Calculated properties

## tetragonal La4CuMn3P3O4Te (#129), transition: Néel
r²SCAN fit to orders, Monte Carlo results
Néel temperature by the fit to orders: 547 K